We ran PET-MAD-S 1.6+D3(BJ) (machine-learned potential) on InN4Sr2Ta (C2/m, #12) and found that its volume is 13.9 Å³/atom.